Simulation summary

Crystal; Space group; Case; Method; Volume [Å³ per atom]
orthorhombic Hf₃CO₂; Immm, no. 71; +1% (001) biaxial strain; PBEsol; 11.9